Computed values

Compound & Symmetry & Case & Functional & Remark & Result \\
\hline
Hf$_{0.5}$Zr$_{0.5}$O$_{2}$ + 6.25 at.% Mg (cation basis), orthorhombic Pbca, antipolar, with 3.12% of O sites empty to balance the dopant charge & - & polar-phase (111) in-plane lattice, ε$_{∥}$ = 0%, this phase in its lowest-energy epitaxial orientation, single quasirandom Hf$_{15}$Zr$_{15}$Mg$_{2}$O$_{62}$ supercell & r2SCAN+rVV10 & - & effective number of nearest neighbors of O 3.4; mean bond distance of O to its bonded neighbours 2.134 angstrom \\
non-crystalline In-Ga oxide of metal composition In:Ga = 1:2 & - & O atom (bonded to 2 In and 1 Ga; 3.69 Å from the defect) at an O vacancy holding one H (charge -1; as H on metal; the missing O was bonded to 1 In and 3 Ga; nearest metals Ga at 1.4 Å, Ga at 2.0 Å, Ga at 2.3 Å, In at 3.1 Å and Ga at 3.3 Å) & r2SCAN & not checked against measurements; a learned potential made the glass; metals trap two of the electrons, and in HSE06 such forms are almost never as stable as charge +1; without the cell's charged background, about 0.2 eV higher per unit of positive charge; with the core hole its sign may differ & initial-state ΔBE(O 1s) vs. the O mean in the defect-free film -0.40 eV; initial-state contribution to the O 1s binding energy shift, referenced to the same atom with no defect present -0.11 eV \\
Al$_{2}$Pt & Fm$\bar{3}$m, No. 225 & V in solid solution, chemical potentials bounded by the elemental phases or spontaneous vacancy formation, competing compounds not considered & PBEsol on r2SCAN geometries & the same calculation in r2SCAN missed its lab check & activation energy for Al-vacancy-mediated diffusion at equilibrium under Pt-rich conditions, referenced to the most stable site 2.18 eV; activation energy for Al-vacancy-mediated diffusion at equilibrium under Al-rich conditions, referenced to the most stable site 3.48 eV \\
wurtzite GaN & P63mc & Ge on Ga's site next to interstitial F, charge +1, spin 1/2, about C1 symmetry, nucleus: F with 1 Ga at 1.87 Å, part of the defect, 2.15 Å from the atom with the most spin & HSE06 & this charge is never the stable one & Voronoi atomic spin population ρ 0.067 electrons; N$_{s}$↑ − N$_{s}$↓ in the atom's PAW sphere 0.003 electrons; site-projected net spin of p character (PAW sphere) 0.058 electrons \\
CoSi$_{2}$ & Fm$\bar{3}$m, No. 225 & copper atoms randomly occupying cobalt lattice sites, defect-to-lattice-site ratio 2.9:100, corresponding to 9% of the cobalt positions & PBEsol & - & DOS at E$_{F}$ 0.28 states/(eV atom) \\
La$_{2}$O$_{3}$ & P$\bar{3}$m1, No. 164 & A-type structure, [2$\bar{1}$$\bar{1}$0] uniaxial tension, remaining stress components relaxed to zero & r2SCAN & past the first instability in r2SCAN & volume strain ε$_{V}$ in tension at ε = 7.5% 2.2 %; volume strain ε$_{V}$ in tension at ε = 10% 3.3 %; volume strain ε$_{V}$ in tension at ε = 12.5% 4.4 %; volume strain ε$_{V}$ in tension at ε = 15% 5.7 %; volume strain ε$_{V}$ in tension at ε = 17.5% 7.0 %; volume strain ε$_{V}$ in tension at ε = 20% 8.3 % \\
4-atom Pd cluster on hydroxylated monoclinic HfO$_{2}$($\bar{1}$11), with 2.3 terminal OH and 2.3 bridging OH per nm² & - & most stable isomer not lying flat on the surface & r2SCAN+rVV10 & may include a change of the surface itself & minimum Pd–Pd distance within the cluster 2.53 angstrom; min. distance to a surface oxygen atom 2.13 angstrom; cluster net charge from Bader analysis -0.04 e; m$_{s}$ of the cluster (Hirshfeld, net) 1.8 Bohr magnetons; cluster/support interaction energy with the isolated cluster kept at its adsorbed geometry (positive for attraction) 3.85 eV \\
Si(CH$_{2}$OH)(OH)$_{2}$-OSiH$_{3}$ cluster (modelling a low-k film or a silane monolayer) undergoing Si-O bond cleavage by OH⁻ in water & - & 3 extra explicit H2O, [etchant] = 1 M, associative pathway & r2SCAN-D4/SMD//B3LYP-D4 & this method missed its lab check & Gibbs energy of activation at 25 °C taken as the largest increase from the reactants or any preceding minimum 49.5 kJ/mol; log10 of the Eyring rate constant per bond (s⁻¹) at 25 °C and 1 M etchant 4.1 \\
the reaction Pt(MeCp)(CH3)3(g) + 9 (CH3)2NNH2(g) → Pt(s) + 9 CH3NCH2(g) + 9 HCN(g) + 17 H2(g) & - & - & rev-vdW-DF2 & this method missed its lab check, putting depositions too far uphill & electronic reaction energy ΔE$_{r}$ 16.55 eV; reaction Gibbs energy at 200 °C with all gaseous species at partial pressures of 1 bar -5.04 eV; reaction Gibbs energy at 300 °C with all gaseous species at partial pressures of 1 bar -8.56 eV; reaction Gibbs energy at 400 °C with all gaseous species at partial pressures of 1 bar -12.13 eV \\
HfC & Fm$\bar{3}$m, No. 225 & one Cl atom captured by the Hf monovacancy, Cl surrounded by 5 Hf and 5 C, with matrix C pushed off the regular sites & r2SCAN & not checked against measurements; the lone vacancy reconstructs, with host C displaced off the lattice sites & interstitial Cl–vacancy binding energy without zero-point correction (positive = attractive) 6.41 eV; binding energy E$_{b}$ between the vacancy and the Cl interstitial (zero-point vibrations included, positive if binding is favourable) 6.41 eV \\
amorphous In-Ga-Zn-O (In:Ga:Zn = 1:1:2) & - & O atom (bonded to 1 In, 1 Ga and 1 Zn; to 1 In, 1 Ga and 2 Zn without the defect; 1.48 Å from the defect) at interstitial H (charge -1; as a hydroxyl; nearest metals Ga at 2.3 Å, Ga at 2.4 Å, In at 2.8 Å, In at 2.8 Å and Zn at 2.9 Å) & r2SCAN & such values missed their lab check; a learned potential made the glass; it may ionize in a larger cell; metals trap two of the electrons, and in HSE06 such forms are almost never as stable as charge +1; includes a lasting rearrangement of the glass & electric quadrupole coupling constant C_Q of the O-17 nucleus -3.84 MHz; quadrupolar asymmetry 0.55 \\
NH$_{2}$/H-terminated Si(100)-(2×1) (one of each per dimer, all NH$_{2}$ on the same side of the dimer row) & - & band of the wag of NH2 bonded to Si (the higher in wavenumber of 2 such; one mode per cell) at the reacting site after the step N-H* + MoO2Cl2 → N-MoO2Cl* + HCl, A$_{cell}$ = 1.2 nm² & rev-vdW-DF2 & the product may have lower forms & band position (harmonic approximation) 626 1/cm \\
step in which adsorbed Al(CH$_{3}$)$_{3}$Cl and adsorbed NiCl react to give adsorbed Al(CH$_{3}$)$_{2}$Cl and adsorbed Ni(CH$_{3}$)Cl on Al-terminated Ni$_{2}$Al$_{3}$(10$\bar{1}$1) & - & - & harmonic transition-state theory on optB88-vdW//rev-vdW-DF2 & the same calculation in rev-vdW-DF2 missed its lab check on barriers; the barrier may be far too high, as the path may not begin at the reactant's lowest pose; only an estimate, as no saddle converged & log10(k$_{f}$/s⁻¹) at 200 °C, per site at unit coverages -6.2; log10(k$_{f}$/s⁻¹) at 300 °C, per site at unit coverages -3.4; log10(k$_{f}$/s⁻¹) at 400 °C, per site at unit coverages -1.5; lg(k$_{rev}$/s⁻¹) at 300 °C, site-normalised, unit coverages -6.7 \\
non-crystalline In-Zn oxide of metal composition In:Zn = 1:5 & - & O atom (bonded to 4 Zn at 1.90 to 1.97 Å), defect-free, melt-quenched sample 5 & r2SCAN & such values missed their lab check; a learned potential made the glass & electric quadrupole coupling constant C_Q of the O-17 nucleus 1.54 MHz; quadrupolar asymmetry 0.54 \\
reaction MoH2Cp2* → MoHCp2* + H* on Si-terminated tetragonal MoSi2(112) precovered with 4.8 I per nm² & - & lateral cell area: 1.65 nm² & optB88-vdW//rev-vdW-DF2 & the same calculation in rev-vdW-DF2 missed its lab check on clean surfaces' barriers; the surface itself rearranges; the layer rearranges into a higher form than its reference, and a lower one may exist & activation energy from the adsorbed reactant 0.59 eV \\
wurtzite Al$_{0.67}$Sc$_{0.33}$N(0001) thin-film capacitor with its top and bottom Al(111) electrodes shorted together & - & 8 cation planes thick, ordered alloy with zigzag chains of the rarer cation, fcc Al strained to fit the film, abrupt single-domain model, polarized from bottom to top, with one N vacancy in the layer of cation plane 2 from the bottom, one per 55 Å², neutral cell, planes counted from the interface that the polarization points away from & r2SCAN+rVV10 & not checked against measurements; an electrode reconstructed & DOS at the Fermi level in cation layer 7 0.0078 per eV per cation; DOS at the Fermi level in cation layer 8 0.053 per eV per cation \\
(0001) face of bare cobalt & - & ordered monolayer of the thiol C6H5F9S (R-SH → RS* + ½ H2, R = 1H,1H,2H,2H-perfluorohexyl), 2.72 molecules per square nanometre, with 1 in the computational cell & BEEF-vdW on rev-vdW-DF2 geometries & not checked against measurements & energy of reaction per attached molecule starting from the unfunctionalised substrate and the gas (negative if downhill) -1.64 eV; bare-surface work function Φ$_{0}$ 5.14 eV \\
clean (110) surface of molybdenum & - & band of the skeletal bend at CH bonded to two C and two Mo (2 modes per cell) at the reacting site after the step RuCp2 → Ru(C5H5)* + C5H5*, A$_{cell}$ = 1.1 nm² & r2SCAN+rVV10 & the product may have lower forms & weight of the assigned motion in the band 68 % \\
elementary step SiH$_{4}$* → SiH$_{3}$* + H* on δ-phase Ni$_{2}$Si(100) in the b < a < c axis setting (Ni termination) with Si pre-adsorbed at 13.4 per nm² & - & lateral cell area: 1.05 nm² & harmonic transition-state theory on rev-vdW-DF2 & this method missed its lab check on clean surfaces' barriers; the surface itself rearranges & log10 of the forward rate constant in s⁻¹ at 200 °C 5.8; log10 of the forward rate constant in s⁻¹ at 300 °C 6.7; log10 of the forward rate constant in s⁻¹ at 400 °C 7.4; lg(k$_{rev}$/s⁻¹) at 300 °C, site-normalised, unit coverages -3.1; common logarithm of the reaction probability per molecule striking the surface from the gas at 300 °C -4.7 \\
unpassivated CoO(100) surface & - & reaction CoCl2(CO)2* + 2 H* (on O) → Co vacancy holding 2 H + CoCl2(CO)2(g) at a top Co atom (originally bonded to 5 O), A = 1.42 nm² per surface cell & rev-vdW-DF2//r2SCAN+rVV10 & not checked against measurements; a state is an ion pair, not a neutral adsorbed molecule; a state may be metastable; a structure isn't fully relaxed; another spin state is close in energy; its electronic state is in doubt & desorption energy (E$_{des}$) of the etch product 3.13 eV \\
Al on Ga's site with added H near the interface of amorphous Al2O3 on β-Ga2O3(-201) & - & 7.0 Å on the β-Ga$_{2}$O$_{3}$ side of interface 1 & r2SCAN & one site in one model; its depth differs with its charge; not checked against measurements & passivation reaction energy (negative if exothermic) exchanging atoms with H2 molecules (Fermi level at mid-gap of β-Ga2O3) -0.62 eV \\
surface dissociation step CH$_{3}$C(CH$_{2}$)OH* + * → CH$_{3}$C(CH)OH* + H* on Al/Ru-terminated RuAl(110) & - & - & r2SCAN+rVV10//rev-vdW-DF2 & not checked against measurements; the slab's lower magnetic state isn't used & energy of reaction with all species adsorbed separately -0.55 eV \\
a free-standing (100) film of 6 cation layers cut from monoclinic (P21/c) Hf0.5Zr0.5O2 & - & Hf and Zr in alternate planes, with 1 × (O replaced by 2 F) on each face per 27 Å² cell & r2SCAN+rVV10 & not checked against measurements; the k-mesh can miss a band edge & E$_{ea}$ relative to the bulk conduction-band edge (mean of both sides) 4.77 eV \\
loss of one H atom from adsorbed Ir(CH$_{2}$CHCH$_{2}$)$_{3}$ to the Ir(211) surface, leaving Ir(CH$_{2}$CHCH$_{2}$)$_{2}$(CH$_{2}$CCH$_{2}$)* and H*, at a CO precoverage of 7.7 per nm² & - & lateral cell area: 1.82 nm² & harmonic transition-state theory on optB88-vdW//rev-vdW-DF2 & the same calculation in rev-vdW-DF2 missed its lab check on clean surfaces' barriers; any barrier to entering the layer is left out; may be too fast, as any rise to the separated fragments isn't counted & common logarithm of the reaction probability per surface collision from the gas phase at 300 °C, layer blocking not included 0.0 \\